DFT results

We ran ωB97M-V/SMD//B3LYP-D4 on the TS2 structure on the Si–O cleavage pathway of SiF3-OSiH3 (a molecular model of SiO2) reacting with H3PO4 in water (1 further explicit water, etchant at 1 mol/L, associative path; at this point: Si-O forms) and found that its Si-O Wiberg bond order (bond to the leaving group) is 0.61, its intrinsic atomic orbital charge on the central Si is 1.98 e, its intrinsic atomic orbital charge on the leaving O is -1.01 e and its Si-O Wiberg bond order (forming bond) is 0.15. We ran ωB97M-V/SMD//B3LYP-D4 on the second transition state in the aqueous cleavage of the Si-O bond of Si(OH)3-OC(O)CH3 (a cluster model of deposited SiO2) by HF2⁻ (3 further explicit waters, etchant at 1 mol/L, associative path; at this point: Si-O breaks and H transfer) and found that its Si-O Wiberg bond order (bond to the leaving group) is 0.22, its intrinsic atomic orbital charge on the central Si is 1.94 e and its intrinsic atomic orbital charge on the leaving O is -0.67 e. We ran ωB97M-V/SMD//B3LYP-D4 on the second transition state in the aqueous cleavage of the Si-O bond of Si(CH2CH2CF3)(OH)2-OSiH3 (a cluster model of a low-k film or a silane's monolayer) by HF (3 further explicit waters, etchant at 1 mol/L, associative path; at this point: H transfer) and found that its Si-O Wiberg bond order (bond to the leaving group) is 0.41, its intrinsic atomic orbital charge on the central Si is 1.83 e and its intrinsic atomic orbital charge on the leaving O is -0.92 e. We ran ωB97M-V/SMD//B3LYP-D4 on the first intermediate in the aqueous cleavage of the Si-O bond of Si(CH2CH2CF3)(OH)2-OSiH3 (a cluster model of a low-k film or a silane's monolayer) by water (helped by H3PO4) (3 further explicit waters, etchant at 1 mol/L, associative path; at this point: adduct) and found that its Si-O Wiberg bond order (bond to the leaving group) is 0.55, its intrinsic atomic orbital charge on the central Si is 1.77 e and its intrinsic atomic orbital charge on the leaving O is -0.99 e. We ran ωB97M-V/SMD//B3LYP-D4 on the fourth transition state in the aqueous cleavage of the Si-O bond of SiF3-OSn(OH)3 (a cluster model of a silicate of Sn) by water (helped by H3PO4) (3 further explicit waters, etchant at 1 mol/L, associative path; at this point: Si-O breaks) and found that its Si-O Wiberg bond order (bond to the leaving group) is 0.23, its intrinsic atomic orbital charge on the central Si is 2.05 e and its intrinsic atomic orbital charge on the leaving O is -0.83 e. When TS1 (aqueous Si–O cleavage by HF2⁻, SiH(GeH3)2-OH cluster model of SiGe) (3 further explicit waters, etchant at 1 mol/L, associative path; at this point: Si-F forms) is calculated with ωB97M-V/SMD//B3LYP-D4, the Si-O Wiberg bond order (bond to the leaving group) is 0.71, the intrinsic atomic orbital charge on the central Si is 0.87 e, the intrinsic atomic orbital charge on the leaving O is -0.88 e and the Si-F Wiberg bond order (forming bond) is 0.20. We ran ωB97M-V/SMD//B3LYP-D4 on the second transition state in the aqueous cleavage of the Si-O bond of SiF3-OSn(OH)3 (a cluster model of a silicate of Sn) by acid hydrolysis with H3O⁺ (3 further explicit waters, etchant at 1 mol/L, associative path; at this point: 2 H transfers) (remark: a structure keeps a stray imaginary mode) and found that its Si-O Wiberg bond order (bond to the leaving group) is 0.63, its intrinsic atomic orbital charge on the central Si is 2.01 e and its intrinsic atomic orbital charge on the leaving O is -0.93 e. We ran ωB97M-V/SMD//B3LYP-D4 on the first saddle point along the Si–O bond-breaking path for Si(OSiH3)F2-OSiH3 (SiO2 cluster model) + F⁻ in water (6 further explicit waters, etchant at 1 mol/L, associative path; at this point: Si-F forms) and found that its Si-O Wiberg bond order (bond to the leaving group) is 0.75, its intrinsic atomic orbital charge on the central Si is 2.03 e, its intrinsic atomic orbital charge on the leaving O is -1.01 e and its Si-F Wiberg bond order (forming bond) is 0.15. We ran ωB97M-V/SMD//B3LYP-D4 on the first transition state for hydrolysis of the Si-O bond of the SiGe cluster model SiH2(GeH3)-OH in aqueous solution (3 further explicit waters, in pure water, associative path; at this point: Si-O forms and 2 H transfers) and found that its Si-O Wiberg bond order (bond to the leaving group) is 0.49, its intrinsic atomic orbital charge on the central Si is 0.94 e, its intrinsic atomic orbital charge on the leaving O is -0.92 e and its Si-O Wiberg bond order (forming bond) is 0.47. When the second transition state in the aqueous cleavage of the Si-O bond of Si(OH)3-OH by H3PO4 (6 further explicit waters, etchant at 1 mol/L, associative path; at this point: H transfer) is calculated with ωB97M-V/SMD//B3LYP-D4, the Si-O Wiberg bond order (bond to the leaving group) is 0.48, the intrinsic atomic orbital charge on the central Si is 1.88 e and the intrinsic atomic orbital charge on the leaving O is -0.79 e. When the third transition state in the aqueous cleavage of the Si-O bond of Si(C6H5)(OH)2-OSiH3 (a cluster model of a low-k film or a silane's monolayer) by water (3 further explicit waters, in pure water, associative path; at this point: Si-O breaks and H transfer) is calculated with ωB97M-V/SMD//B3LYP-D4, the Si-O Wiberg bond order (bond to the leaving group) is 0.40, the intrinsic atomic orbital charge on the central Si is 1.77 e and the intrinsic atomic orbital charge on the leaving O is -0.93 e. We ran ωB97M-V/SMD//B3LYP-D4 on the second transition state in the aqueous cleavage of the Si-O bond of Si(CH3)2(OH)-OH (a cluster model of a low-k organosilicate) by acid hydrolysis with H3O⁺ (3 further explicit waters, etchant at 1 mol/L, associative path; at this point: Si-O breaks and H transfer) and found that its Si-O Wiberg bond order (bond to the leaving group) is 0.18, its intrinsic atomic orbital charge on the central Si is 1.69 e and its intrinsic atomic orbital charge on the leaving O is -0.75 e. We ran ωB97M-V/SMD//B3LYP-D4 on the first transition state in the aqueous cleavage of the Si-O bond of Si(NH2)(OH)2-OSiH3 (a cluster model of silicon oxynitride) by water (helped by NH3) (3 further explicit waters, etchant at 1 mol/L, associative path; at this point: Si-O forms and H transfer) and found that its Si-O Wiberg bond order (bond to the leaving group) is 0.69, its intrinsic atomic orbital charge on the central Si is 1.84 e, its intrinsic atomic orbital charge on the leaving O is -1.02 e and its Si-O Wiberg bond order (forming bond) is 0.23. We ran ωB97M-V/SMD//B3LYP-D4 on the second transition state in the aqueous cleavage of the Si-O bond of Si(OH)3-OAl(OH)3⁻ (a cluster model of a silicate of Al) by water (helped by H3PO4) (3 further explicit waters, etchant at 1 mol/L, associative path; at this point: H transfer) and found that its Si-O Wiberg bond order (bond to the leaving group) is 0.46. When the second intermediate in the aqueous cleavage of the Si-O bond of Si(OSiH3)(OH)2-OH (a cluster model of SiO2) by F⁻ with NH4⁺ (3 further explicit waters, etchant at 1 mol/L, its parts already together, associative path; at this point: adduct) is calculated with ωB97M-V/SMD//B3LYP-D4, the Si-O Wiberg bond order (bond to the leaving group) is 0.41, the intrinsic atomic orbital charge on the central Si is 1.92 e, the intrinsic atomic orbital charge on the leaving O is -0.75 e and the Si-F Wiberg bond order (new bond) is 0.50. We ran ωB97M-V/SMD//B3LYP-D4 on TS3 for Si–O cleavage by HF in the SiO2 cluster model Si(OH)2F-OSi(OH)3 in aqueous solution (6 further explicit waters, etchant at 1 mol/L, associative path; at this point: Si-O breaks) and found that its Si-O Wiberg bond order (bond to the leaving group) is 0.23, its intrinsic atomic orbital charge on the central Si is 2.01 e and its intrinsic atomic orbital charge on the leaving O is -0.88 e.